- HgGaAlO4 in R3m, +3% shear strain between [11-20] and [0001]: PBEsol (remark: doubtful: the cells may differ in a second way, such as a distortion that only some of them made, so their differences needn't come from the stated change) hole mass (harmonic mean over directions) 8.486 m_e, energy relative to the unstrained cell 0.116 meV/atom, shear stress 0.762 GPa
- PTaF8 in Cmmm, #65: r2SCAN hole mass (harmonic mean over directions) 1.800 m_e
- Hf3ZrO8 in P1, #1: PBE hole mass (harmonic mean over directions) 1.890 m_e
- MgZn7Te8 in Pm, #6: PBE hole mass (harmonic mean over directions) 0.242 m_e
- As2Te3 (arsenic telluride), free-standing 2D crystal, +1.2% biaxial strain in its plane: GLLB-SC hole mass (harmonic mean over directions) 0.308 m_e
- Ge2SiN4 in Cc, +3.38% shear strain between [010] and [001]: PBEsol (remark: doubtful) hole mass (harmonic mean over directions) 1.343 m_e
- ZrSiO4 (zirconium silicate) in Imm2, #44, +3.6% shear strain between [100] and [001]: PBE (remark: doubtful) hole mass (harmonic mean over directions) 2.946 m_e
- KSn2Cl5 in I4/mcm: LDA hole mass (harmonic mean over directions) 1.125 m_e
- Si3Ge7 in R3m, #160: PBEsol hole mass (harmonic mean over directions) 0.090 m_e
- GeSi2N4 in Pm, #6, -2.25% biaxial strain in the (010) plane: GFN1-xTB (tight binding) hole mass (harmonic mean over directions) 1.892 m_e, energy relative to the unstrained cell 13.79 meV/atom, mean in-plane stress, positive in tension -8.491 GPa
- Ba2SrTi3O9 in P-3m1, #164: PBEsol (remark: doubtful) hole mass (harmonic mean over directions) 1.140 m_e
- YScGa4N6 in Cm, #8, +1.6% biaxial strain in the (100) plane, other dimensions held: r2SCAN hole mass (harmonic mean over directions) 1.371 m_e, energy relative to the unstrained cell 6.971 meV/atom, mean in-plane stress, positive in tension 5.530 GPa